At the HSE06+D3(BJ) level, Ga2TeSe4 in C2/m shows a hole mass (harmonic mean over directions) of 0.455 m_e, a shear modulus (Hill average) of 19.67 GPa, a Young's modulus (Hill average) of 47.70 GPa, a highest zone-centre vibration of the computed cell of 313.2 cm⁻¹ and a Poisson's ratio (Hill average) of 0.213. According to TASK, a substitutional S impurity at the As site (S_As) in K2SiAs2 in Ibam (1 in 12) has a calculated widest gap near the Fermi level of 2.210 eV and a calculated gap between filled and empty levels of 0.000 eV.